DFT results

Calculations on an ordered substitutional alloy with Pb occupying 1/16 of the Ge sites in Ge in Fd-3m (Ge15Pb (F-43m), uncharged cell, stretched in the [111] direction with all other strains free to relax) with DFT-r2SCAN yield an interatomic distance for the most elongated Ge–Ge neighbor pair under 0% tensile strain of 2.501 Å, an interatomic distance for the most elongated Ge–Ge neighbor pair under 1% tensile strain of 2.519 Å, an interatomic distance for the most elongated Ge–Ge neighbor pair under 2.5% tensile strain of 2.547 Å, an interatomic distance for the most elongated Ge–Ge neighbor pair under 5% tensile strain of 2.597 Å, an interatomic distance for the most elongated Ge–Ge neighbor pair under 7.5% tensile strain of 2.654 Å and an interatomic distance for the most elongated Ge–Ge neighbor pair under 10% tensile strain of 2.722 Å.